Computed values

With DFT (PBE), we obtain for a two-dimensional crystal of HfSSe (strained +2.4% along both in-plane axes) a calculated band gap of 1.2 eV.